Simulation summary

At the HSE06 on r²SCAN geometries level, an O atom (bonded to 2 In and 1 Ga; 2.29 Å from the defect) at interstitial H (charge +1; as a hydroxyl; nearest metals Zn at 2.2 Å, Zn at 2.4 Å, In at 2.5 Å, Ga at 2.7 Å and Ga at 2.8 Å) in amorphous InGaZnO4 (a-InGaZnO4) (remark: such values missed their lab check; a learned potential made the glass) shows a ¹⁷O quadrupolar coupling constant C_Q of 6.22 MHz.
According to HSE06, O_i-As_Si in alpha-quartz silicon dioxide [P3221] (charge 0, spin 1/2, about C1 symmetry, nucleus: O with 1 Si at 1.62 Å and 1 As at 1.78 Å, 2.2 Å from the atom with the most spin) has a p-projected spin magnetization within the atom's PAW sphere of 0.145 electrons.